Calculated properties

MgTiN$_2$ (No. 122) by r2SCAN+rVV10 → enthalpy of formation -1.5 eV per atom
BeS (P42/mnm), (210) surface by r2SCAN+rVV10 → surface energy per unit area 0.7 J/m^2
GaO (Pbca) by r2SCAN → crystal density 4.97 g/cm3, decomposition energy ΔE$_d$ (compound minus competing phases) -30 meV atom⁻¹, cohesion energy 4.61 eV per atom
CaGe(BF$_4$)Cl$_3$ (No. 148) by HSE06 → calculated electronic band gap 5.1 eV
Ta$_6$O(112) surface (No. 15) by r2SCAN → workfunction 3.7 eV
Ca$_7$Pb$_6$La$_2$Ge$_6$Si$_3$O$_{34}$ (No. 6) by r2SCAN → r2SCAN electronic dielectric constant 3.60
HgHfV2O8 (I-4), temperature: 300 by Boltzmann equation in the hybrid HSE06 → average lattice thermal conductivity at 300 K from the Boltzmann transport equation (HSE06) 2.60 W m-1 K-1, lowest principal lattice thermal conductivity (LTC) at 300 K from an HSE06 phonon BTE calculation 1.94 W m-1 K-1, κ$_L$ anisotropy (max/min) at 300 K from the HSE06 phonon BTE 1.51, average phonon broadening relative to mode frequency at 300 K from the BTE with the HSE06 hybrid functional 3.34 %, relative weight of the Wigner coherence term in κ$_{lat}$ at 300 K (BTE with the HSE06 hybrid functional) 21.68 %
Tl$_2$PbCr$_2$O$_8$ (No. 166) by r2SCAN+rVV10 → volume 15 Å3/atom
Cu$_9$Sc$_5$Se$_{12}$ (No. 157) by r2SCAN+rVV10 → crystal density 5.74 g/cm3, cohesion energy 4.48 eV per atom
Cs$_2$BeSnTe$_4$ (No. 15), temperature: 300 by Boltzmann equation in PET-MAD, on a structure that the potential relaxed and DFT didn't → relative coherence contribution to the lattice thermal conductivity at 300 K (BTE, machine-learned potential) 28.00 %, 4ph share of the total scattering rate of heat-carrying phonons at 300 K (phonon BTE with an ML potential) 9.9 %, phonon mean free path at 50% cumulative lattice thermal conductivity at 300 K (BTE, machine-learning potential) 16.5 nm, phonon thermal conductivity along a at 300 K from the BTE with MLIP force constants 0.39 W m-1 K-1, κ$_L$ along b at 300 K (BTE, MLIP) 0.44 W m-1 K-1, lattice thermal conductivity along the c axis at 300 K (BTE, MLIP) 0.22 W m-1 K-1
CrIr$_2$V$_3$O$_{12}$ (No. 35) by r2SCAN+U → shear elastic modulus 114 GPa, Young's modulus (Y) 299 GPa
PbSn2O6 (Pbcn), (010) surface by r2SCAN → surface energy per unit area 1.4 J/m^2
Cs$_2$NaNi$_3$RhTe$_6$ (No. 166) by r2SCAN+rVV10 → net spin moment 0.0 Bohr magnetons per atom
Pd$_3$CuIn$_4$ (No. 229) by r2SCAN, for the best-conducting or the mean polarisation (remark: above a zero of ε1 at 3.98 eV that is too damped to count) → E$_{pl}$ of the lowest plasmon mode (best-conducting or average polarization) 11.70 eV
Ca$_2$TiNbO$_6$ (No. 148) by r2SCAN+rVV10 → plasma frequency maximized over polarization directions 3.44 eV
TiWO5 (P4/nmm) by HSE06 → volume 14 Å3/atom
Be$_2$SiAs$_2$Te (No. 119), temperature: 300, mass of: Be, mass: 65.4 by Boltzmann equation in r2SCAN+rVV10, with Be's mass set to 65.4 → κ$_l$,avg (300 K, BTE, r2SCAN, mass of one element modified) 31.60 W m-1 K-1, largest eigenvalue of κ$_{lat}$ (r2SCAN, phonon BTE, T = 300 K, one element's mass altered) 36.97 W m-1 K-1, lowest directional κ$_L$ at 300 K (r2SCAN, phonon BTE, mass of one element altered) 20.86 W m-1 K-1, κ$_{lat}$ anisotropy ratio (max/min) at 300 K from the r2SCAN phonon BTE with mass substitution on a single element 1.77, κ$_{lat}$ (avg., isotopically pure, 300 K, r2SCAN-BTE, mass of one element modified) 32.77 W m-1 K-1, mean relative phonon linewidth at 300 K (BTE, r2SCAN, one element's mass changed) 0.32 %
GaHfNbO6 (P42nm) by HSE06 → net spin moment 0.0 Bohr magnetons per atom
PbHfSe$_3$ (No. 62), temperature: 600, bands: hse06, carriers: electrons, doping: 19 by strained cells' stresses (r2SCAN+rVV10) → longitudinal elastic stiffness given to AMSET 60 GPa
Ag4CdSn (Amm2) by r2SCAN → enthalpy of formation 0.0 eV per atom
TaIr (Cmcm) by r2SCAN → shear elastic modulus 104 GPa, Young's modulus (Y) 276 GPa
monoclinic Cu$_2$GeS$_3$ by r2SCAN → net spin moment 0.0 Bohr magnetons per atom
V$_3$GeC$_2$ (No. 194) by r2SCAN → maximum on-site magnetic moment 0.40 μ_B, saturation magnetization 0.00 T, unsigned degree of spin polarisation at E$_F$ 0.00 %, lowest energy among non-FM spin configurations, referenced to FM -5 meV per magnetic atom
NaLi$_3$Cu$_2$Sn$_2$ (No. 160) by r2SCAN → transparency bandwidth above the lowest plasmon energy 0.38 eV, width of the energy window where the principal components of Re ε differ in sign 0.00 eV, chroma in the L*a*b* color space 62, L* value 52, a* (+ red, − green) 60, b* color value (+ yellow, − blue) -16
AlSiO$_2$N (No. 9) by r2SCAN → compression modulus 119 GPa
Cu2HgTiS4 (P-42m), (001) surface by r2SCAN → surface energy per unit area 0.5 J/m^2
LiAgIn$_2$Te$_4$ (No. 121) by r2SCAN → enthalpy of formation -0.6 eV per atom
GaN (No. 136) by r2SCAN → LTC in the direction of easiest heat flow at 300 K from the phonon Boltzmann equation at the r2SCAN level 183.46 W m-1 K-1
CIPS (CuInP2S6) (Cc) by r2SCAN+rVV10 → enthalpy of formation -0.5 eV per atom
ZrSiSe (No. 129) by PBEsol → shear elastic modulus 81 GPa, Young's modulus (Y) 197 GPa
SrLu$_3$AlSiO$_9$ (No. 14) by HSE06 → calculated electronic band gap 5.9 eV
KBaBiUO$_7$ (No. 40) by r2SCAN → lattice thermal conductivity κ$_a$ at 300 K from r2SCAN BTE calculations 2.61 W m-1 K-1, lattice thermal conductivity along the b axis at 300 K (BTE, r2SCAN) 3.04 W m-1 K-1, c-axis phonon thermal conductivity κ$_{ph}$ at T = 300 K (Boltzmann transport equation, r²SCAN meta-GGA) 1.91 W m-1 K-1, κ-weighted median phonon MFP (r2SCAN, BTE, 300 K) 41.6 nm, average lattice thermal conductivity κ$_L$ at 300 K without isotope scattering (Boltzmann transport equation, r2SCAN) 2.52 W m-1 K-1, r2SCAN BTE 4ph share of heat-carrying phonon scattering at T = 300 K 7.3 %